When Zr8Pt3Ag (P4/mmm, No. 123) is calculated with DFT-r2SCAN, the bulk modulus is 134 GPa. When Rb2LiSbCl6 (Fm-3m, No. 225) is calculated with r2SCAN+rVV10, the bulk modulus is 26 GPa. We ran DFT-r2SCAN on ScFeIn5 (P4/mmm, No. 123) and found that its bulk modulus is 68 GPa. We ran DFT-r2SCAN on CaNi2In9 (P6/mmm) and found that its bulk modulus is 58 GPa. We ran r2SCAN+rVV10 on ZnSb2Te (R3m) and found that its bulk modulus is 35 GPa. When SrCuPS4 (I-4) is calculated with r2SCAN+rVV10, the bulk modulus is 35 GPa. We ran DFT-r2SCAN on Ti2ZnGa3 (Cmmm) and found that its bulk modulus is 120 GPa. When La5Pt3Cu2Al15 (I4mm) is calculated with DFT-r2SCAN, the bulk modulus is 92 GPa.